Crystal & System & Method & Remark & FS energy referenced to the separated reactants, neutral site and gas-phase HF [eV] \\
\hline
V_O near the interface of HfO$_2$/SiO$_2$ on Si$_{0.75}$Ge$_{0.25}$(001) pseudomorphically strained to Si & 2.6 Å into the amorphous SiO2 from interface 1, the upper (001) face of Si0.75Ge0.25 against SiO2, total charge 0, reaction: among the atoms of Si-Si + HF, a step that breaks F-H and forms Hf-O, O-Hf, Si-H and Si-F & RPBE & one path at one site in one model; not checked against measurements & -2.61 \\